BaCo2Ge2 (I4/mmm) | PBEsol | D_calc: 7.07 g/cm^3 | signed distance to the hull of all other phases (positive above): 1 meV atom⁻¹ | DOS at the Fermi level: 0.34 per eV per atom
tetragonal AgGaS₂ | GW (G₀W₀@r2SCAN) | calculated electronic band gap: 2.39 eV; vs experiment: band gap 2.7 eV